Simulation summary

Compound	Symmetry	Theory	Remark	Average volume per atom [A^3/atom]
Bi2FeAlO6	R3	MACE-MPA-0 (machine-learned potential)	not the ground state	12.4